DFT results

Compound  Symmetry  Theory  Remark  Atomic volume [Å^3/atom]
V2Co  I4/mcm  DFT (r2SCAN)  -  12.4
Lu3NiGa2In3  P-62m  DFT (r2SCAN)  -  20.5
PbSn3Te2Se2  Cmmm  SG4  -  29.1
Sc2SnO2  I4/mmm  DFT (r2SCAN)  -  17.1
Zr3SnN  Cmcm  r2SCAN+rVV10  -  18.2
AlGaS2Se  Cm  PET-OMat-S (machine-learned potential)  -  23.6
Tl4InI5  Immm  r2SCAN+rVV10  -  41.8
Fe3RuZn12  Amm2  DFT (r2SCAN)  not the ground state; doubtful  13.2